Computed values

Within DFT-HSE06, a Ge-on-Al antisite in tetragonal Al<sub>2</sub>GeSe [I-42d] is found to have a transition level ε(+/0) measured from the VBM of 1.36 eV, a transition level ε(+/0) measured down from the CBM of 0.46 eV, a transition level ε(0/−) measured from the VBM of 1.56 eV and a transition level ε(0/−) measured down from the CBM of 0.25 eV.

Within r2SCAN with HSE06 band edges, Mg on Al's site in Al2SiO5 [Pnnm] (site 4e at 0 0 0.24) (remark: further charges may be stable) is found to have a transition level ε(0/−) measured from the VBM of 2.25 eV and a transition level ε(0/−) measured down from the CBM of 4.57 eV.

Within DFT-HSE06, O-site Cl in monoclinic SnTiO<sub>3</sub> [P2<sub>1</sub>/m] (on the 2e position, fractional coordinates 0.81, 0.25, 0.33) is found to have a transition level ε(+/0) measured from the VBM of 1.93 eV and a transition level ε(+/0) measured down from the CBM of 1.16 eV.

Within r2SCAN with HSE06 band edges, Li on Zn's site in AgZn2GaO4 [I-42m] is found to have a transition level ε(0/−) measured from the VBM of 1.09 eV and a transition level ε(0/−) measured down from the CBM of 0.55 eV.

Ca-site Y paired with Ca-site Na in cubic CaF<sub>2</sub> [Fm-3m] was studied in PBE0 (remark: the host may rearrange around Na_Ca–Y_Ca(-2)), where its transition level ε(0/2−) measured from the VBM equals 9.64 eV.

Within r2SCAN with HSE06 band edges, an Y monovacancy in monoclinic Al<sub>3</sub>YN<sub>4</sub> [Cm] (remark: further charges may be stable) is found to have a transition level ε(+/0) measured from the VBM of 1.34 eV, a transition level ε(+/0) measured down from the CBM of 2.36 eV, a transition level ε(0/−) measured from the VBM of 2.29 eV, a transition level ε(0/−) measured down from the CBM of 1.42 eV, a transition level ε(−/2−) measured from the VBM of 2.99 eV and a transition level ε(−/2−) measured down from the CBM of 0.72 eV.

Within r2SCAN with HSE06 band edges, an Y self-interstitial in monoclinic Y<sub>7</sub>LaO<sub>12</sub> [C2/c] (remark: further charges may be stable) is found to have a transition level ε(−/2−) measured from the VBM of 5.10 eV, a transition level ε(−/2−) measured down from the CBM of 0.47 eV, a transition level ε(2−/3−) measured from the VBM of 5.44 eV and a transition level ε(2−/3−) measured down from the CBM of 0.13 eV.

Cl on O's site in Bi12GeO20 [I23] (site 8c at 0.3 0.3 0.3) was studied in DFT-HSE06 (remark: further charges may be stable), where its transition level ε(+/0) measured from the VBM equals 3.61 eV and its transition level ε(+/0) measured down from the CBM equals 0.01 eV.